Simulation summary

- O vacancy carrying 2 added H near the interface of an Al2O3 layer on As-terminated In0.5Ga0.5As(001), depth 1.0 Å into a-Al2O3 above interface 1, the upper In0.5Ga0.5As(001) face with As termination: HSE06 hybrid DFT (remark: one site in one model; shallow levels aren't counted; includes a wider rearrangement of the stack) charge state stable throughout the band gap of In0.5Ga0.5As 0.00 e
- interstitial hydrogen close to the interface between pseudomorphic In0.5Ga0.5As and InP(001), 8.9 Å deep on the In0.5Ga0.5As side of interface 1, q = +1 bonds to 1 As, q = -1 bonds to 1 Ga: r2SCAN meta-GGA (remark: one site in one model; shallow levels aren't counted) charge state stable throughout the band gap of In0.5Ga0.5As 1 e